Formula, Space group, Method, Density of states within about 0.4 eV of the Fermi level [states/eV per atom]
tetragonal Sr2Ag4SnGe3, "P-4m2, tetragonal", r2SCAN, 0.399